According to rev-vdW-DF2, SiHCl2 adsorbed on Ru/Si-terminated CsCl-type RuSi(110) precovered with 6.2 CO per nm² (periodic surface cell of 0.97 square nanometres) has a d(Si_ads–Ru_surf), shortest of 2.35 Å, a d(H_ads–Ru_surf), shortest of 1.76 Å, an intra-adsorbate Cl–Si bond length of 2.08 Å and an intra-adsorbate Si–H bond length of 1.68 Å.